At the HSE06 hybrid DFT level, a carbon substitutional on oxygen (C_O) in hafnium zirconate (HfZrO4) (space group Pc) (O site, CN = 2 Hf + 2 Zr, ⟨d⟩ = 2.19 Å, M = 0 μB (q = +4) and 1 μB (q = +3), metastable geometry for q = +4) (remark: it has rearranged away from the named sites) shows a ΔQ in the one-dimensional configuration coordinate diagram (+4/+3) of 3.09 amu^½ Å and a maximum ionic displacement between the +4 and +3 charge states of 0.20 Å. At the DD-r2SCAN level, a carbon substitutional on oxygen (C_O) in c-diindium trioxide (M_tot = 1 μ_B at q = +5, M_tot = 0 μ_B at q = +4, metastable state at q = +4) (remark: it has rearranged away from the named sites; one charge is never the lowest (negative U); the same atoms are lower as another defect; an unsure charge correction) shows a ΔQ in the one-dimensional configuration coordinate diagram (+5/+4) of 4.15 amu^½ Å and a maximum ionic displacement between the +5 and +4 charge states of 0.29 Å. At the HSE06 hybrid DFT level, In_Si near the a-SiO2/a-InGaZnO4 interface (4-coordinated site (all O) in amorphous SiO2, 2.1 Å away from interface 1) (remark: one site in one model; includes a wider rearrangement of the stack; involves a charge at which the stack's own anions bond to each other; not converged with the cell's size; its depth differs with its charge; this method missed its lab check; includes rebonding) shows a ΔQ = (Σ mi ΔR_i²)^½ between charge states +1 and -1 of 31.4 amu^½ Å. According to r2SCAN meta-GGA, a molybdenum substitutional on aluminum (Mo_Al) in α-aluminum(III) oxide (space group R-3c) (μ_tot(q = +2) = 1 μB, μ_tot(q = +1) = 2 μB) has a ΔQ in the one-dimensional configuration coordinate diagram (+2/+1) of 1.12 amu^½ Å and a maximum ionic displacement between the +2 and +1 charge states of 0.12 Å. According to HSE06 hybrid DFT, a bismuth substitutional on zinc (Bi_Zn) in wurtzite zinc monoxide (space group P63mc) (μ_tot(q = +2) = 1 μB, μ_tot(q = +1) = 0 μB) has a ΔQ in the one-dimensional configuration coordinate diagram (+2/+1) of 1.64 amu^½ Å and a maximum ionic displacement between the +2 and +1 charge states of 0.14 Å. At the HISS level, a gallium substitutional on aluminum complexed with a vacant aluminum site (Ga_Al–Vac_Al) in 2H-aluminium nitride (M_tot = 1 μ_B at q = -2, M_tot = 0 μ_B at q = -3, metastable state at q = -2) shows a ΔQ in the one-dimensional configuration coordinate diagram (-2/-3) of 1.62 amu^½ Å and a maximum ionic displacement between the -2 and -3 charge states of 0.13 Å. At the HSE06 hybrid DFT level, a vanadium substitutional on titanium in anatase titanium(IV) oxide (space group I41/amd) (μ_tot(q = +2) = 1 μB, μ_tot(q = +1) = 0 μB) (remark: the same atoms are lower as another defect) shows a ΔQ in the one-dimensional configuration coordinate diagram (+2/+1) of 2.44 amu^½ Å and a maximum ionic displacement between the +2 and +1 charge states of 0.20 Å. According to r2SCAN meta-GGA, tungsten at an interstitial site (W_i) in monoclinic hafnium(IV) oxide (μ_tot(q = +5) = 1 μB, μ_tot(q = +4) = 0 μB) (remark: the spin is unsure; an unsure charge correction) has a ΔQ in the one-dimensional configuration coordinate diagram (+5/+4) of 1.86 amu^½ Å and a maximum ionic displacement between the +5 and +4 charge states of 0.09 Å. According to r2SCAN meta-GGA, a titanium substitutional on silicon complexed with a vacant nitrogen site (Ti_Si–Vac_N) in beta-trisilicon tetranitride (N site in a shell of 3 Si, mean radius 1.73 Å, charge states +1 and 0 with net moments of 0 μB and 1 μB respectively) has a ΔQ in the one-dimensional configuration coordinate diagram (+1/0) of 1.48 amu^½ Å and a maximum ionic displacement between the +1 and 0 charge states of 0.16 Å. At the HISS level, substitutional germanium complexed with substitutional sulfur (Ge_Si–S_Si) in diamond cubic elemental silicon (space group Fd-3m) (μ_tot(q = +2) = 0 μB, μ_tot(q = +1) = 1 μB) shows a ΔQ in the one-dimensional configuration coordinate diagram (+2/+1) of 2.34 amu^½ Å and a maximum ionic displacement between the +2 and +1 charge states of 0.24 Å. At the HSE06 hybrid DFT level, an aluminum substitutional on scandium (Al_Sc) in bixbyite scandium sesquioxide (6-fold O-coordinated Sc site, mean distance 2.12 Å, total magnetic moment 1 μB for q = +1 and 0 μB for q = 0, metastable configuration for q = +1) shows a ΔQ in the one-dimensional configuration coordinate diagram (+1/0) of 2.09 amu^½ Å and a maximum ionic displacement between the +1 and 0 charge states of 0.19 Å. According to HSE06+D3(BJ), an interstitial H defect in the near-interface region of an amorphous Al2O3/monolayer WSe2 stack (d = 4.8 Å from interface 1 into a-Al2O3, bonding: 1 O (q = +1), 2 Al (q = -1)) (remark: one site in one model; includes a wider rearrangement of the stack; its depth differs with its charge; this method missed its lab check; includes rebonding) has a ΔQ = (Σ mi ΔR_i²)^½ between charge states +1 and -1 of 10.7 amu^½ Å. According to HISS, a nitrogen substitutional on carbon complexed with a vacant carbon site (N_C–Vac_C) in 4H-carborundum (first defect on the hexagonal (h) and second on the cubic (k) C site, net magnetic moment 1 μB when the charge is +2 and 0 μB when it is +1) (remark: the pair isn't bound at some charges) has a ΔQ in the one-dimensional configuration coordinate diagram (+2/+1) of 2.92 amu^½ Å and a maximum ionic displacement between the +2 and +1 charge states of 0.27 Å. According to HSE06 hybrid DFT, a vacancy on an O site near the interface of SiO2 with polar-face 4H-SiC (structure model 3) (5.3 Å into the a-SiO2 from interface 1, (0001) Si face of 4H-SiC in contact with SiO2, bonded to 2 Si) (remark: one site in one model; one charge is only metastable; this method missed its lab check; includes rebonding) has a ΔQ = (Σ mi ΔR_i²)^½ between charge states +1 and 0 of 13.1 amu^½ Å. According to HSE06 hybrid DFT, an O interstitial defect near the SiO2–GaN(1-100) interface (z = 0.5 Å into a-SiO2 (z = 0 at interface 1), nearest bonded atoms 2 Si at q = 0 and 2 Si at q = -2) (remark: one site in one model; the defect moves or rebonds away from this site; not converged with the cell's size; this method missed its lab check; includes rebonding) has a ΔQ = (Σ mi ΔR_i²)^½ between charge states 0 and -2 of 10.2 amu^½ Å. According to DD-r2SCAN, O on N's site in Si2N2O (space group Cmc21) (net spin 0 μB at charge +1 and 1 μB at charge 0) (remark: one charge is never the lowest (negative U)) has a ΔQ in the one-dimensional configuration coordinate diagram (+1/0) of 5.31 amu^½ Å and a maximum ionic displacement between the +1 and 0 charge states of 0.91 Å.